calomel (mercury(I) chloride), r2SCAN+rVV10 optimized structure | LAK | computed smallest direct band-gap energy Eg,dir: 3.53 eV
hexagonal barium manganite in P6₃mc, no. 186, geometry: r2SCAN+U | G0W0@r2SCAN+U | computed smallest direct band-gap energy Eg,dir: 4.21 eV
stannite-type copper cobalt tin sulfide, geometry: r2SCAN | LAK | computed smallest direct band-gap energy Eg,dir: 0.94 eV
KF in Fm-3m, on the r2SCAN structure | PBE0 | computed smallest direct band-gap energy Eg,dir: 9.04 eV; vs expt.: band gap 10.5 eV
orthorhombic antimony selenoiodide in Pnma, no. 62 | DFT-HSE06 | computed smallest direct band-gap energy Eg,dir: 2.11 eV
rhombohedral indium fluoride in R3̄c, no. 167 | DFT-HSE06 | computed smallest direct band-gap energy Eg,dir: 6.33 eV; vs expt.: band gap 8.2 eV
monoclinic NbS₂Cl₂ in C2/m, no. 12, r2SCAN+rVV10 optimized structure | G0W0@PBE | computed smallest direct band-gap energy Eg,dir: 2.62 eV
matlockite-type strontium chlorofluoride | r2SCAN0 | computed smallest direct band-gap energy Eg,dir: 8.45 eV